Computed values

formula  system  theory  remark  result
thermal ALD of ZrSi2 on Si-terminated ZrSi2(021) (axes c < a < b) from ZrCp2Cl2, then Si2Cl6, then H2  doses: 10 Pa for 2 s then 100 Pa for 10 s then 100 Pa for 10 s, with 5 s purges  a mean-field microkinetic model on r²SCAN+rVV10//rev-vdW-DF2 (worse than guessing on published processes)  this model missed its lab check; the model has no sink for the precursor's carbon, so any that stays limits growth; some by-products' volatility is assumed; no growth of ZrSi2, with solid SiC favoured; that may be false, as this functional puts deposition too far uphill  net Si growth per cycle (400 °C) 0.044 atoms/nm²; net Zr growth per cycle (400 °C) 0.043 atoms/nm²
thermal ALD of TiSi2 on Si-terminated C54-TiSi2(111) from Ti(N(CH3)2)3Cp, then Si2Cl6, then H2  doses: 10 Pa for 2 s then 100 Pa for 10 s then 100 Pa for 10 s, with 5 s purges  a mean-field microkinetic model on rev-vdW-DF2 (worse than guessing on published processes)  this model missed its lab check; the model has no sink for the precursor's carbon, so any that stays limits growth; saturation is unsure, as dense layers rebuild the surface; no growth of TiSi2, with solid SiC favoured; that may be false, as this functional puts deposition too far uphill  net Si growth per cycle (300 °C) 0.00 atoms/nm²; net Ti growth per cycle (300 °C) 0.00 atoms/nm²